DFT results

We ran r²SCAN on Rb2BeH4 [Pnma] and found that its r2SCAN band gap without spin-orbit coupling is 5.16 eV.
When Y7CoI12 [R-3] is calculated with r²SCAN, the r2SCAN band gap without spin-orbit coupling is 0.33 eV.
We ran r²SCAN on RbZnIF2 [Cmcm] and found that its r2SCAN band gap without spin-orbit coupling is 3.66 eV.
We ran r²SCAN on CsGaHP3O10 [P2/c] and found that its r2SCAN band gap without spin-orbit coupling is 5.86 eV.
We ran r²SCAN on RbInP2O7 [P21/c] and found that its r2SCAN band gap without spin-orbit coupling is 4.84 eV.
We ran r²SCAN on Li2Cr2O7·2H2O [C2/c] and found that its r2SCAN band gap without spin-orbit coupling is 2.90 eV.
When C8H10Cl2N6Zn [C2/c] is calculated with r²SCAN, the r2SCAN band gap without spin-orbit coupling is 2.32 eV.
We ran r²SCAN on Cu2ZrSeS2 [C2/m] and found that its r2SCAN band gap without spin-orbit coupling is 0.43 eV.
When Na4ZnP2 [R-3m] is calculated with r²SCAN, the r2SCAN band gap without spin-orbit coupling is 1.39 eV.
When GaGe3Cl7 [C2/m] is calculated with r²SCAN, the r2SCAN band gap without spin-orbit coupling is 2.41 eV.
We ran r²SCAN on BaHgCdBr6 [P312] and found that its r2SCAN band gap without spin-orbit coupling is 2.67 eV.
When Ag4P2S7 [C2/c] is calculated with r²SCAN, the r2SCAN band gap without spin-orbit coupling is 2.19 eV.
When C8H10KNO6S [P-1] is calculated with r²SCAN, the r2SCAN band gap without spin-orbit coupling is 3.88 eV.
When NbC2H6SeCl5 [Cmc21] is calculated with r²SCAN, the r2SCAN band gap without spin-orbit coupling is 1.88 eV.
We ran r²SCAN on Cs2O2 [Immm] and found that its r2SCAN band gap without spin-orbit coupling is 2.21 eV.
When β-Zn2P2O7 [C2/m] is calculated with r²SCAN, the r2SCAN band gap without spin-orbit coupling is 4.56 eV.